Computed values

formula & symmetry & case & method & remark & result \\
\hline
gas-phase ligand exchange SiCl(CH3)3 + SiCl(CH3)3 → SiCl2(CH3)2 + Si(CH3)4 & - & - & transition-state theory with Eckart tunneling on ωB97M-V//ωB97X-D3(BJ) & not checked against measurements; one step's saddle wasn't found in DFT & log10 of the high-pressure-limit rate constant (cm³ molecule⁻¹ s⁻¹) at 100 °C -47.1; log10 of the high-pressure-limit rate constant (cm³ molecule⁻¹ s⁻¹) at 200 °C -40.4; log10 of the high-pressure-limit rate constant (cm³ molecule⁻¹ s⁻¹) at 300 °C -36.0; log10 of the high-pressure-limit rate constant (cm³ molecule⁻¹ s⁻¹) at 400 °C -32.9 \\
4H-SiC & P6$_{3}$mc & nearest-neighbor S$_{C}$–v$_{C}$ pair, on the hexagonal site of C and the quasi-cubic site of C, net spin 1 μB at charge +3 and 0 μB at charge +2 & HISS & the pair isn't bound at some charges & mass-weighted atomic displacement between the relaxed +3 and +2 charge states 1.62 amu^½ Å; largest atom displacement on changing charge state, +3/+2 0.16 Å \\
ScF$_{3}$(100) slab at its fivefold-coordinated site & - & top Sc atom (originally bonded to 5 F) carrying 2 SCH3 (the surface has 2 F fewer), 1.62 nm² cell & r2SCAN+rVV10 & a state may be metastable; includes a rearrangement of the surface & atomic charge of Sc from Bader analysis 2.10 e; Q$_{Bader}$(ligands, total) -1.17 e; displacement of the Sc atom away from the surface 0.10 Å; d$_{min}$(Sc–surface) 1.96 Å; number of bonds anchoring the scandium atom to the surface that remain 3 \\
surface reaction BH$_{2}$N(C(CH$_{3}$)(NCH(CH$_{3}$)$_{2}$))(CH(CH$_{3}$)$_{2}$)(ads) → BHN(C(CH$_{3}$)(NCH(CH$_{3}$)$_{2}$))(CH(CH$_{3}$)$_{2}$)(ads) + H(ads) on Co(0001) & - & - & harmonic transition-state theory on r2SCAN+rVV10//rev-vdW-DF2 & the same calculation in rev-vdW-DF2 missed its lab check on barriers; a lower, chelated state may have been missed; its magnetic state may differ from rev-vdW-DF2's & lg(k$_{fwd}$/s⁻¹) at 200 °C 7.7; lg(k$_{fwd}$/s⁻¹) at 300 °C 8.5; lg(k$_{fwd}$/s⁻¹) at 400 °C 9.1 \\